wurtz-stannite AgCd2GaS4 (110) surface by r²SCAN+rVV10 => ionization energy 6.06 eV